Calculated properties

Task: estimate the r²SCAN+U result for Na2MnNpCl8 (space group #10).
Answer: absolute value of the spin moment μS at the Mn site (SOC included) 4.41 μ_B, absolute value of the spin moment μS at the Np site (SOC included) 2.74 μ_B and total spin moment M_spin with spin–orbit coupling (SOC) 7.87 μB per formula unit

Task: estimate the r2SCAN result for Hf3Mn2Rh (space group #123).
Answer: absolute value of the spin moment μS at the Hf site (SOC included) 0.12 μ_B, absolute value of the spin moment μS at the Mn site (SOC included) 0.70 μ_B and total spin moment M_spin with spin–orbit coupling (SOC) 0.73 μB per formula unit

Task: estimate the r2SCAN result for Hf5VSi4 (space group #83).
Answer: absolute value of the spin moment μS at the V site (SOC included) 1.44 μ_B

Task: estimate the r²SCAN+rVV10 result for PaOBrCl (space group R3m).
Answer: absolute value of the spin moment μS at the Pa site (SOC included) 0.58 μ_B and total spin moment M_spin with spin–orbit coupling (SOC) 0.93 μB per formula unit

Q: What does r²SCAN+rVV10 give for Tl4CeBi3Se8 (space group #166)?
A: The absolute value of the spin moment μS at the Ce site (SOC included) is 0.89 μ_B.

Q: What does r²SCAN+rVV10 give for BaReCl6 (space group #148)?
A: The absolute value of the spin moment μS at the Re site (SOC included) is 1.77 μ_B.

Task: estimate the r2SCAN result for Ta4Fe3Ru (space group P4/mmm).
Answer: absolute value of the spin moment μS at the Ta site (SOC included) 0.21 μ_B and total spin moment M_spin with spin–orbit coupling (SOC) 3.81 μB per formula unit

Q: What does r2SCAN give for CuInTeO6 (space group #102)?
A: The absolute value of the spin moment μS at the Cu site (SOC included) is 1.02 μ_B.

Task: estimate the r²SCAN+U result for KNiPaO4 (space group #74).
Answer: absolute value of the spin moment μS at the Ni site (SOC included) 1.69 μ_B

Q: What does r2SCAN give for TiV6W5 (space group #71)?
A: The absolute value of the spin moment μS at the Ti site (SOC included) is 0.31 μ_B and the total spin moment M_spin with spin–orbit coupling (SOC) is 1.04 μB per formula unit.

Q: What does r2SCAN give for ScHfFeCo (space group #216)?
A: The absolute value of the spin moment μS at the Fe site (SOC included) is 1.21 μ_B and the absolute value of the spin moment μS at the Co site (SOC included) is 1.15 μ_B.

Q: What does r2SCAN give for Zr6PdAu5 (space group #12)?
A: The absolute value of the spin moment μS at the Zr site (SOC included) is 0.44 μ_B.

Q: What does r²SCAN+rVV10 give for RbAgPu2S4 (space group Cmcm)?
A: The absolute value of the spin moment μS at the Pu site (SOC included) is 4.57 μ_B and the total spin moment M_spin with spin–orbit coupling (SOC) is 9.72 μB per formula unit.

Q: What does r²SCAN+rVV10 give for PuIn2Bi (space group #123)?
A: The absolute value of the spin moment μS at the Pu site (SOC included) is 5.12 μ_B.

Task: estimate the r²SCAN+U+rVV10 result for Mn3ICl7 (space group #8).
Answer: absolute value of the spin moment μS at the I site (SOC included) 0.18 μ_B and total spin moment M_spin with spin–orbit coupling (SOC) 5.04 μB per formula unit

Task: estimate the r2SCAN result for Na2CePaS4 (space group P2/m).
Answer: absolute value of the spin moment μS at the Ce site (SOC included) 1.02 μ_B and absolute value of the spin moment μS at the Pa site (SOC included) 1.13 μ_B